{"compound": "TaV3Mo4", "space_group": "No. 47", "method": "LDA", "density of states within about 0.4 eV of the Fermi level [states/eV per atom]": 0.831}
{"compound": "ScMnNi4", "space_group": "No. 216", "system": "Li incorporated on the Ni sublattice (Li_{Ni}), on 1 of 16 sublattice sites", "method": "vdW-DF2", "density of states within about 0.4 eV of the Fermi level [states/eV per atom]": 0.876, "spin polarisation near the Fermi level [%]": -32.00, "net spin moment of the cell [μB]": 19.86, "largest spin moment on one atom [μB]": 3.608}
{"compound": "Sn4Ge4SeTe7", "space_group": "No. 1", "system": "neutral antisite Se on the Ge sublattice (Se_{Ge}) (site 1 of 4), 32-atom simulation cell", "method": "PBEsol", "calculated gap between filled and empty levels [eV]": 0.000}
{"compound": "CdAl4Sb4S", "space_group": "No. 160", "method": "HSE06", "calculated widest gap near the Fermi level [eV]": 1.334, "calculated gap between filled and empty levels [eV]": 1.334}
{"compound": "SnGe3O8", "space_group": "No. 5", "system": "Bi incorporated on the Ge sublattice (Bi_{Ge}) (site 2 of 2), on 1 of 6 sublattice sites", "method": "MVS", "net spin moment of the cell [μB]": 1.001, "largest spin moment on one atom [μB]": 0.242}
{"compound": "BeZnSe2", "space_group": "No. 115", "system": "I incorporated on the Se sublattice (I_{Se}), on 1 of 16 sublattice sites", "method": "PBEsol", "substitution energy [eV]": 2.45}
{"compound": "CsScCdBr6", "space_group": "P312", "system": "(11-20) surface, 10.5 Å film", "method": "PBEsol", "electron affinity [eV]": 3.96}
{"compound": "BaAg2HfSe4", "space_group": "No. 23", "system": "(001) slab, 8.5 Å slab", "method": "rMS-RPBEl", "electron affinity [eV]": 3.47}
{"compound": "HfSi2C3", "space_group": "No. 44", "system": "(100) slab, 9.6 Å slab", "method": "HISS", "calculated band gap [eV]": 2.04}
{"compound": "La5RuSn2", "system": "(010) thin film, ≈12-Å-thick layer, indices in the ordered crystal's lattice basis", "method": "r2SCAN", "work function [eV]": 2.80}
{"compound": "Sn3Ge5", "space_group": "P-4m2", "method": "LDA", "density of states within about 0.4 eV of the Fermi level [states/eV per atom]": 0.085}
{"compound": "CaIn3Bi2", "space_group": "No. 15", "system": "(110) slab, 11.2 Å slab", "method": "MS-B86bl", "density of states within about 0.2 eV of the Fermi level [states/eV per atom]": 0.292}
{"compound": "CaCO3-IIIb", "system": "(100) slab, 8.7 Å slab", "method": "LDA", "electron affinity [eV]": 1.32}
{"compound": "Y2AuZn7", "space_group": "No. 115", "method": "SG4", "density of states within about 0.4 eV of the Fermi level [states/eV per atom]": 0.529}
{"compound": "Ca6AuSb2", "space_group": "No. 189", "method": "PBEsol", "elastic constant C44 [GPa]": 29.71, "Poisson's ratio (Hill average)": 0.241, "longitudinal speed of sound in a polycrystal [km/s]": 4.137, "transverse speed of sound in a polycrystal [km/s]": 2.417, "elastic Debye temperature [K]": 258.3}
{"compound": "MgLaCuGa", "space_group": "No. 216", "system": "Cd incorporated on the Mg sublattice (Cd_{Mg}), on 1 of 8 sublattice sites", "method": "PBEsol", "substitution energy [eV]": 0.05}
{"compound": "Nb6Zn7", "space_group": "No. 166", "system": "Ga incorporated on the Zn sublattice (Ga_{Zn}) (6-fold site), on 1 of 28 sublattice sites", "method": "OFR2", "density of states within about 0.4 eV of the Fermi level [states/eV per atom]": 0.623}
{"compound": "Ca4Zn3In", "space_group": "I4/mmm", "method": "HSE06", "remark": "doubtful: it includes the strain energy of another functional's geometry", "formation energy [eV per atom]": -0.27}
{"compound": "RbK2OsO4", "space_group": "No. 119", "system": "(100) slab, 6.3 Å slab", "method": "HSE06", "calculated band gap [eV]": 1.56}
{"compound": "YAgSe2", "space_group": "No. 113", "system": "(100) slab, 13.2 Å slab", "method": "HSE06", "surface energy [J/m²]": 0.48}
{"compound": "BaIrIn2", "space_group": "No. 160", "system": "(11-20) slab, 4.7 Å slab", "method": "HSEsol", "calculated band gap [eV]": 0.00}
{"compound": "Si5Ge3O16", "space_group": "No. 1", "method": "r2SCAN", "energy of mixing from SiO2 and GeO2 in the C2/c structure [meV/atom]": 7.524}
{"compound": "TaAu2Cu", "space_group": "P4mm", "method": "PBEsol", "elastic Debye temperature [K]": 225.5}
{"compound": "Cu2ZnAl2", "space_group": "No. 59", "system": "(100) slab, 6.1 Å slab", "method": "HISS", "calculated band gap [eV]": 0.00}
{"compound": "Hf4TiS10", "space_group": "No. 164", "method": "LC-ωPBE", "calculated widest gap near the Fermi level [eV]": 5.739, "calculated gap between filled and empty levels [eV]": 5.739}
{"compound": "Ba3Sr3Ca", "space_group": "No. 176", "system": "(0001) slab, 10.3 Å slab", "method": "r2SCAN+SOC", "work function [eV]": 2.49}
{"compound": "Nb3W6TaMo2", "space_group": "Immm", "method": "HSE06", "volume [Å³ per atom]": 16.3}
{"compound": "Ti4Nb3", "space_group": "P21/m", "system": "neutral Ti vacancy (site 2 of 4), 28-atom cell, Nb-rich", "method": "PBEsol", "formation energy [eV]": 1.77}
{"compound": "La2AgCu", "space_group": "No. 26", "system": "(110) slab, 7.3 Å slab", "method": "BEEF-vdW", "work function [eV]": 3.86}
{"compound": "BaCu2SnSe4", "space_group": "Ama2", "system": "V substituting for Sn, 1 in 4", "method": "HISS", "calculated gap between filled and empty levels [eV]": 1.337, "net spin moment of the cell [μB]": 1, "largest spin moment on one atom [μB]": 1.394}
{"compound": "In4GaAl3Sb8", "space_group": "R3m", "system": "Pb substituting for In (site 1 of 2), 1 in 8", "method": "HSE06", "calculated gap between filled and empty levels [eV]": 0.000}
{"compound": "LaCeInGe2", "space_group": "No. 65", "method": "PBEsol", "net magnetic moment [μB per atom]": 0.12}